| Crystal | System | Theory | Remark | Result |
|---|---|---|---|---|
| clean tungsten (110) surface | ordered monolayer of the alcohol C4H10O (R-OH → RO* + ½ H2, R = butyl), grafting density 4.72 molecules/nm², 1 per simulation cell | r2SCAN+rVV10 on rev-vdW-DF2 geometries | this kind of calculation missed its lab check; such changes were mostly too negative | ΔΦ -2.58 eV |
| α-Al2O3 (surface orientation (0001), no adsorbates) | ordered monolayer of the carboxylic acid C9H18O2 (R-COOH → RCOO* + H*, R = octyl, H* on a surface anion), grafting density 5.11 molecules/nm², 1 per simulation cell | BEEF-vdW on rev-vdW-DF2 geometries | this kind of calculation missed its lab check; such changes were mostly too negative | surface-dipole contribution to the work function change on coating (vacuum-level step, no band bending) -0.33 eV |
| clean copper (111) surface | ordered monolayer of the amine C4H11N (R-NH2 → RNH2*, R = butyl), grafting density 3.64 molecules/nm², 1 per simulation cell | rev-vdW-DF2 | this kind of calculation missed its lab check; such changes were mostly too negative | ΔΦ -2.41 eV |
| silanol-terminated alpha-quartz SiO2(0001) (9.7 OH nm⁻², all geminal) | ordered monolayer of the aminosilane C16H34F3NSi (O-H* + R-SiMe2(NMe2) → O-SiMe2R* + HNMe2, R = 12,12,12-trifluorododecyl), grafting density 2.44 molecules/nm², 2 per simulation cell | BEEF-vdW on rev-vdW-DF2 geometries | this kind of calculation missed its lab check; such changes were mostly too negative | surface-dipole contribution to the work function change on coating (vacuum-level step, no band bending) 0.04 eV |
| clean molybdenum (110) surface | ordered monolayer of the phosphonic acid C6H6F9O3P (R-PO(OH)2 → RPO3H* + ½ H2, R = 1H,1H,2H,2H-perfluorohexyl), grafting density 2.86 molecules/nm², 1 per simulation cell | optB88-vdW on rev-vdW-DF2 geometries | this kind of calculation missed its lab check; such changes were mostly too negative; noisy by about 0.05 eV | ΔΦ -0.76 eV |
| clean monoclinic HfO2(-111) | ordered monolayer of the alcohol C8H18O (R-OH → RO* + H*, R = octyl, H* on a surface anion), grafting density 2.29 molecules/nm², 1 per simulation cell | BEEF-vdW on rev-vdW-DF2 geometries | this kind of calculation missed its lab check; such changes were mostly too negative | surface-dipole contribution to the work function change on coating (vacuum-level step, no band bending) -0.75 eV |
| clean ruthenium (0001) surface | ordered monolayer of the sulfonic acid C8H18O3S (R-SO3H → RSO3* + ½ H2, R = octyl), grafting density 4.54 molecules/nm², 2 per simulation cell | optB88-vdW on rev-vdW-DF2 geometries | this kind of calculation missed its lab check; such changes were mostly too negative; noisy by about 0.05 eV | ΔΦ -2.98 eV |
| Si(111) with a full monolayer of atomic H in atop positions | ordered monolayer of the alkene C12H7F17 (Si-H* + R-CH=CH2 → Si-CH2CH2R*, R = 1H,1H,2H,2H-perfluorodecyl), grafting density 3.13 molecules/nm², 2 per simulation cell | rev-vdW-DF2 | this kind of calculation missed its lab check; such changes were mostly too negative | surface-dipole contribution to the work function change on coating (vacuum-level step, no band bending) 0.67 eV |
| bare (111) surface of Cu2O | ordered monolayer of the carboxylic acid C11H5F17O2 (R-COOH → RCOO* + H*, R = 1H,1H,2H,2H-perfluorodecyl, H* on a surface anion), grafting density 2.15 molecules/nm², 2 per simulation cell | rev-vdW-DF2 | this kind of calculation missed its lab check; such changes were mostly too negative; a non-stoichiometric surface may be more stable; protons moved, so the layer isn't quite the equation's product; includes a rearrangement of the surface | surface-dipole contribution to the work function change on coating (vacuum-level step, no band bending) 0.04 eV |
| clean TiO2 anatase (101) | ordered monolayer of the sulfonic acid C12H26O3S (R-SO3H → RSO3* + H*, R = dodecyl, H* on a surface anion), grafting density 5.17 molecules/nm², 2 per simulation cell | BEEF-vdW on rev-vdW-DF2 geometries | this kind of calculation missed its lab check; such changes were mostly too negative | surface-dipole contribution to the work function change on coating (vacuum-level step, no band bending) -0.79 eV |
| bare TiN(100) | ordered monolayer of the amine C18H39N (R-NH2 → RNH2*, R = octadecyl), 3.2 molecules per nm², 2 per cell | optB88-vdW on rev-vdW-DF2 geometries | this kind of calculation missed its lab check; such changes were mostly too negative; noisy by about 0.05 eV | ΔΦ -1.57 eV |
| clean monoclinic WO3(001) | ordered monolayer of the amine C4H11N (R-NH2 → RNH2*, R = butyl), grafting density 3.69 molecules/nm², 2 per simulation cell | optB88-vdW on rev-vdW-DF2 geometries | this kind of calculation missed its lab check; such changes were mostly too negative | surface-dipole contribution to the work function change on coating (vacuum-level step, no band bending) -2.14 eV |
| clean cobalt (0001) surface | ordered monolayer of the alkyne C6H10 (R-C≡CH → RCC* + ½ H2, R = butyl), grafting density 3.81 molecules/nm², 1 per simulation cell | r2SCAN+rVV10 on rev-vdW-DF2 geometries | this kind of calculation missed its lab check; such changes were mostly too negative | ΔΦ -1.23 eV |
| clean tantalum (110) surface | ordered monolayer of the carboxylic acid C9H18O2 (R-COOH → RCOO* + ½ H2, R = octyl), grafting density 5.21 molecules/nm², 2 per simulation cell | BEEF-vdW on rev-vdW-DF2 geometries | this kind of calculation missed its lab check; such changes were mostly too negative; a carboxylate has bent over, and binds through its carbon too | ΔΦ -1.49 eV |
| clean monoclinic ZrO2(-111) | ordered monolayer of the carboxylic acid C5H10O2 (R-COOH → RCOO* + H*, R = butyl, H* on a surface anion), grafting density 2.25 molecules/nm², 1 per simulation cell | optB88-vdW on rev-vdW-DF2 geometries | this kind of calculation missed its lab check; such changes were mostly too negative | surface-dipole contribution to the work function change on coating (vacuum-level step, no band bending) -1.38 eV |